Computed values

MoW2Si6 in No. 69 / PET-MAD-S 1.6 (machine-learned potential) (remark: without LO-TO splitting) / highest optical phonon frequency at Γ 442 cm⁻¹